DFT results

[r2SCAN+rVV10] shorted BaTiO₃ FeCAP (P4mm phase, (001) orientation) with SrO-terminated SrRuO₃(001) on both sides, 21 cation planes thick, ending in TiO2, cubic perovskite SrRuO3 strained to fit the film, abrupt single-domain model, at the interface that the polarization points toward (remark: not checked against measurements): areal density of Ti(film)–O(electrode) contacts = 6.4 per nm², shortest Ti(film)–O(electrode) distance = 1.83 Å, mean contact distance between the film's titanium and the electrode's oxygen atoms = 1.83 Å, areal density of O(film)–Sr(electrode) contacts = 25.4 per nm², shortest O(film)–Sr(electrode) distance = 2.81 Å, mean contact distance between the film's oxygen and the electrode's strontium atoms = 2.81 Å
[r2SCAN+rVV10] a shorted capacitor of tetragonal (P4mm) PbTiO3 (001) between SrO-ended SrRuO3(001) electrodes, 25 cation planes thick, ending in TiO2, cubic perovskite SrRuO3 strained to fit the film, abrupt single-domain model, at the interface that the polarization points away from (remark: not checked against measurements): areal density of Ti(film)–O(electrode) contacts = 6.6 per nm², shortest Ti(film)–O(electrode) distance = 2.19 Å, mean contact distance between the film's titanium and the electrode's oxygen atoms = 2.19 Å, areal density of O(film)–Sr(electrode) contacts = 26.6 per nm², shortest O(film)–Sr(electrode) distance = 2.58 Å, mean contact distance between the film's oxygen and the electrode's strontium atoms = 2.58 Å